{"compound": "CSiTi2 MAX phase", "method": "vdW-DF-cx", "volume per atom [Å3/atom]": 12.7}
{"compound": "Hg2Mg2Te5Zn", "space_group": "I-4m2, no. 119", "system": "(001) in-plane biaxial strain of +2%", "method": "GGA-PBEsol", "hole effective mass mh* harmonically averaged over directions [m_0]": 0.158, "E_strained − E_unstrained [meV per atom]": 3.137, "mean in-plane stress (negative in compression) [GPa]": 0.769}
{"compound": "CrSe4Ta2", "space_group": "C2/m, no. 12", "method": "PBEsol+DMFT", "highest long-lived on-site d-electron moment in the paramagnetic (PM) phase [μ_B]": 3.768, "largest instantaneous d-shell magnetic moment [μ_B]": 3.940}
{"compound": "BN3Zn3", "space_group": "P4/mmm, no. 123", "method": "GGA-PBEsol", "mass density [g/cc]": 5.741, "average nearest-neighbor distance [Å]": 1.744, "a [Å]": 3.022, "c lattice constant [Å]": 7.884, "mean distance between the Zn site and its first-shell neighbors [Å]": 2.163}
{"compound": "CoFe3NiPt", "space_group": "P4mm, no. 99", "method": "rMS-RPBEl", "calculated E_gap [eV]": 0.00}
{"compound": "Ni3Rh5", "space_group": "I-4m2, no. 119", "method": "r²SCAN", "remark": "doubtful", "volume per atom [Å3/atom]": 12.8}
{"compound": "ferroelectric LiNbO3", "method": "GW (G₀W₀@PBEsol)", "calculated smallest direct gap [eV]": 5.107, "experiment": "smallest direct gap = 3.8 eV (single crystal, optical absorption)"}
{"compound": "wolframite-type O4WZn", "system": "(010) in-plane biaxial strain of +2%", "method": "GGA-PBEsol", "E_strained − E_unstrained [meV per atom]": 6.417, "mean in-plane stress (negative in compression) [GPa]": 4.863}
{"compound": "Cd5S8Zn3", "space_group": "Pm, no. 6", "method": "PET-OMAD-S (machine-learned potential)", "ΔHf [eV/atom]": -0.69}
{"compound": "LiSe2", "space_group": "Pa-3, no. 205", "method": "r2SCAN+D4", "electronic density of states near the Fermi level (within about 0.4 eV) [states/eV per atom]": 0.848}
{"compound": "Nb2Mo5", "space_group": "I4/mmm", "system": "-1.6% uniaxial strain along [110]", "method": "r²SCAN", "electronic density of states near the Fermi level (within about 0.2 eV) [states/eV per atom]": 0.504, "E_strained − E_unstrained [meV per atom]": 3.096, "uniaxial normal stress (compression negative) [GPa]": -3.932}
{"compound": "BaCu2S2", "space_group": "I4/mmm, no. 139", "system": "applied [001]–[100] shear of +5.4%", "method": "MACE-MPA-0 (machine-learned potential)", "lowest optical phonon frequency at Γ (imaginary shown as negative) [cm-1]": 45.36}
{"compound": "K3NbO4", "space_group": "I-42m, no. 121", "method": "HSE06+BSE", "electron–hole binding energy of the lowest direct excitonic state [eV]": 1.264, "first bright exciton energy EX [eV]": 4.098, "n at 589 nm including e–h interaction": 1.677}
{"compound": "Fe2Mn3NiPt2", "space_group": "Pmm2, no. 25", "system": "(001) in-plane biaxial strain of -1.5%", "method": "GGA-PBEsol", "electronic density of states near the Fermi level (within about 0.2 eV) [states/eV per atom]": 1.095, "DOS spin polarization near EF [%]": 21.14, "highest spin magnetic moment among all atomic sites [μ_B]": 2.826, "E_strained − E_unstrained [meV per atom]": 2.774, "mean in-plane stress (negative in compression) [GPa]": -2.021}
{"compound": "CoCu3Ni4", "space_group": "Cmmm, no. 65", "system": "lattice parameters set to CoNi4Ag3 values", "method": "HISS", "calculated E_gap [eV]": 0.00}
{"compound": "Ag4AuHf", "space_group": "F-43m, no. 216", "method": "SG4", "ΔHf [eV/atom]": 0.03}